Simulation summary

compound  symmetry  system  method  remark  result
K2Ag2TiS4  C222  neutral O interstitial defect (O_i), 36-atom simulation cell  r2SCAN meta-GGA  -  maximum host-atom displacement 0.500 Å
NiCu3  P4/mmm  (110) surface, 7.1 Å film  r2SCAN meta-GGA  -  average distance from each atom to its closest neighbor 2.442 Å; distance between the top and bottom atomic planes of the slab 5.310 Å; shortest interatomic distance 2.412 Å
Ta3Mo2  I4/mmm  -  EAM (force field)  -  lowest ω_opt(Γ) (< 0 if imaginary) 84.68 cm-1
Fe13Ge3  Pm-3m  As at the Ge position (As_Ge), 1 out of 6  r2SCAN meta-GGA  -  density of electronic states g(E) within roughly 0.4 eV on either side of the Fermi level 0.651 states/eV per atom; spin polarization near the Fermi level -43.91 %; largest local magnetic moment (spin contribution) 2.891 μB
MgSc3Zn  Cmcm  (110) facet, 9.1 Å thick film  PET-OMat-S (machine-learned potential)  -  specific surface energy 1.12 J m⁻²
KTlCl2  Fm-3m  (110) facet, 5.3 Å thick film  HSE06 hybrid DFT  -  ionization potential 6.35 eV
FeIr4Zn  P4/mmm  -  DFT (PBEsol)  not the ground state  elastic modulus C13 181.1 GPa; elastic modulus C33 348.4 GPa; elastic modulus C44 144.0 GPa; largest local magnetic moment (spin contribution) 2.177 μB; Hill-averaged Poisson ratio 0.274; polycrystalline longitudinal elastic wave velocity v_l 4.967 km s⁻¹
Ru2PtAl3  Cmmm  (100) facet, 8.4 Å thick film  r²SCAN+D3(BJ)  -  electron work function 4.86 eV
Sr2Sc2O5  C2/m  neutral missing O atom (V_O) (3-fold site), 36-atom supercell, referenced to the pure elements  AM05  doubtful: it includes the strain energy of another functional's geometry  defect formation energy 6.53 eV
Hf2TiSe6  P-31m  -  r²SCAN+D3(BJ)  -  atomic volume 24.1 Å^3/atom
In3GaN2As2  Amm2  -  DFT (PBEsol)  -  density of electronic states g(E) within roughly 0.4 eV on either side of the Fermi level 0.180 states/eV per atom
Rh2Ag2Cu10TaAl  Fmm2  -  DFT (PBEsol)  doubtful: the cell and its end members may not have kept one structure  mixing energy relative to RhAgCu5Al and RhAgCu5Ta in the Pmm2 structure 13.61 meV/atom
Y6In5Ga  Cmmm  -  DFT (PBEsol)  without LO-TO splitting  maximum zone-center phonon frequency (no LO-TO splitting) 183 cm-1
Pt2NiCu9  P-3m1  -  DFT (PBEsol)  -  density of electronic states g(E) within roughly 0.4 eV on either side of the Fermi level 0.600 states/eV per atom
W2TiSiC4  P3m1  N at the C position (N_C) (next to 4 W), 1 out of 16  DFT (PBEsol)  doubtful: the average over energy may be far from the value at the Fermi level itself, and can even change the other way  density of electronic states g(E) within roughly 0.4 eV on either side of the Fermi level 0.408 states/eV per atom
Ti4Rh5Al  P4/mmm  -  HSE06 hybrid DFT  -  computed band gap E_g 0.00 eV